r²SCAN run on Sr3Zn3Al8 (Immm) finished: formation enthalpy = -0.20 eV atom⁻¹
r²SCAN run on Nb5ZnSn3 (P6_3/mcm) finished: formation enthalpy = -0.21 eV atom⁻¹